Computed values

formula	symmetry	case	functional	remark	result
pristine surface of amorphous InGaZnO$_4$	-	F atom (in a molecule with no bond to the surface; bonded to C; one of 8 alike) of intact adsorbed octafluorocyclobutane, coverage 0.86 per nm²	r2SCAN ΔSCF on r2SCAN+rVV10 geometries	not checked against measurements; one small patch, and a learned potential made the glass	F 1s binding energy minus that of F bonded to C in gaseous C$_4$F$_8$ -0.75 eV; initial-state term of ΔE$_B$(F 1s) relative to F attached to C in C$_4$F$_8$ gas 0.31 eV; final-state contribution to the F 1s core-level shift relative to F bonded to C in gas-phase C$_4$F$_8$ -1.06 eV
an O vacancy with added H near the interface of amorphous HfO2 on amorphous SiO2	-	5.5 Å into the amorphous HfO2 from interface 1	r²SCAN	one site in one model; shallow levels aren't counted; the passivant doesn't stay bonded at the defect	stable charge state at the a-HfO$_2$ VBM 3 e; defect charge state with the Fermi level at the conduction band edge of amorphous HfO$_2$ 1 e
hafnium nitride	Fm-3m	free-standing 1.28 nm diameter [110] nanowire, 36 atoms per repeat, as Hf18N18	RPBE on rescaled r2SCAN geometries	another spin state competes	largest local magnetic moment on any atom 0.38 μ_B; lowest site magnetic moment (largest moment taken as positive) -0.37 μ_B; sum of local magnetic moments per 36-atom cell 0.35 μ_B
amorphous oxide of In and Ga in the atomic ratio 1:2	-	O atom (bonded to 3 Ga; 3.89 Å from the defect) at an O vacancy with one H 3.6 Å away (charge -1; as H on metal; the missing O was bonded to 1 In and 2 Ga; the metals nearest to the vacant site are In at 1.5 Å, Ga at 1.7 Å, In at 2.5 Å, Ga at 3.0 Å and Ga at 3.3 Å)	r²SCAN	not checked against measurements; a learned potential made the glass; metals trap two of the electrons, and in HSE06 such forms are almost never as stable as charge +1; without the cell's charged background, about 0.2 eV higher per unit of positive charge; with the core hole its sign may differ	initial-state contribution to the O 1s binding energy shift from the average over O atoms in the defect-free film 0.12 eV; initial-state ΔBE(O 1s) vs. the same atom without the defect 0.15 eV
bare Cu$_2$O (111) substrate	-	C atom (in C2F3O2; bonded to 2 O and C) of reacted CF3COOH (split into C2F3O2 (on Cu) and H (on O)), coverage 0.81 per nm²	r2SCAN on r2SCAN+rVV10 geometries	another termination may be more stable; the surface is metastable, as it has a lower form; includes a rearrangement of the slab; other products may be lower	atoms-in-molecules (AIM) charge on C in the ground state 1.77 e
rutile TiO2	P42/mnm	Ga on Ti's site next to interstitial H, charge 0, C1 symmetry, atom: the defect's H, with 1 O and 1 Ti as neighbours	r²SCAN	the perfect host has unstable modes in r2SCAN	largest eigenvalue of the on-site force-constant matrix (all other atoms held fixed) 43.8 eV/Å²; self-force constant along the middle principal axis with the rest of the lattice frozen 4.03 eV/Å²; smallest eigenvalue of the on-site force-constant matrix with all other atoms held fixed 2.11 eV/Å²; ΔZPE (H − D, harmonic approximation) 92 meV
shorted parallel-plate capacitor made of (0001)-oriented WZ Al$_{0.67}$Sc$_{0.33}$N and (111)-oriented, tantalum-terminated TaN electrodes	-	8 cation planes thick, ordered alloy with zigzag chains of the rarer cation, rock-salt TaN strained to fit the film, abrupt single-domain model, polarized from bottom to top, with one N moved from the film's outermost layer into the electrode at the bottom interface, one per 55 Å², neutral cell	r2SCAN+rVV10	not checked against measurements; the electrode is strained by up to 5.4%; an electrode reconstructed	post-relaxation distance from the vacant lattice site to the closest Ta 1.92 Å; post-relaxation distance from the vacant lattice site to the closest Sc 1.99 Å; post-relaxation distance from the vacant lattice site to the closest N 2.83 Å; post-relaxation distance from the vacant lattice site to the closest Al 1.78 Å; post-relaxation distance between the moved N and the closest Ta 2.11 Å; distance from the moved N to the nearest N (after relaxation) 2.60 Å
amorphous oxide of Ga and Zn in the atomic ratio 2:1	-	O atom (neighbours Ga at 1.84 Å (which has 4 O), Ga at 1.90 Å (4 O), Ga at 1.93 Å (4 O); 2.56 Å from the defect) at an O vacancy holding one H (charge +1; as H on metal; the missing O was bonded to 2 Ga and 1 Zn; nearest metals Ga at 1.9 Å, Zn at 2.0 Å, Ga at 2.5 Å, Ga at 2.5 Å and Zn at 3.5 Å)	r²SCAN	not checked against measurements; a learned potential made the glass; includes a lasting rearrangement of the glass; without the cell's charged background, about 0.2 eV higher per unit of positive charge; with the core hole its sign may differ	initial-state contribution to the O 1s binding energy shift from the average over O atoms in the defect-free film 0.98 eV; initial-state ΔBE(O 1s) vs. the same atom without the defect 0.94 eV